Simulation summary

compound & symmetry & case & theory & computed E$_{gap}$ [eV] \\
\hline
monoclinic ZnCdSn$_{3}$O$_{8}$ & No. 8 & +1.5% [010] uniaxial strain, lateral dimensions fixed & DFT-PBEsol & 1.2 \\